DFT-PBEsol run on platinum (space group Fm-3m, #225), iron as a solute on the (111) face, unreconstructed (332) vicinal face, close-packed B ledges with triangular microfacets, 12.8 Å terraces, Fe(ad) in an hcp hollow on the terrace, one per 8.3 Å of ledge (remark: converged only to about 0.04 eV) finished: ΔΦ relative to the clean surface = -0.66 eV
DFT-PBEsol run on copper (space group Fm-3m, #225), atomic Si adsorbate on the (111)-oriented surface, unreconstructed vicinal (557) surface, close-packed A-type steps (square microfacet), terrace width 12.4 Å, one Si per 7.6 Å of step edge, adsorbed mid-terrace and bonded to 4 terrace Cu (remark: converged only to about 0.04 eV) finished: ΔΦ relative to the clean surface = 0.00 eV
DFT-PBEsol run on ruthenium (space group P6_3/mmc, #194), manganese as a solute on the (0001) face, terrace adsorption of atomic Mn at the hcp hollow, line density 1/(8.1 Å) parallel to the close-packed B ledge (triangular riser), unreconstructed (01-19) vicinal face, terraces of mean width 10.5 Å bounded alternately by A and B ledges (remark: converged only to about 0.04 eV) finished: ΔΦ relative to the clean surface = -0.25 eV
DFT-PBEsol run on iridium (space group Fm-3m, #225), tin as a solute on the (111) face, unreconstructed (332) vicinal face, close-packed B ledges with triangular microfacets, 12.5 Å terraces, Sn(ad) in an hcp hollow on the terrace, one per 8.1 Å of ledge (remark: converged only to about 0.04 eV) finished: ΔΦ relative to the clean surface = -0.37 eV